Calculations on AlGa4InN6 (P3m1) with PET-OMAD-S (machine-learned potential) yield an E_form of -0.6 eV per atom.
Calculations on GaGeKS3Se (P1) with r2SCAN+D3(BJ)-ATM (remark: doubtful: it includes the strain energy of another functional's geometry) yield an E_form of -0.9 eV per atom.